First-principles data

At the r²SCAN level, LaYAg2As4 in P4mm, #99 shows a volume of 21.6 Å3/atom.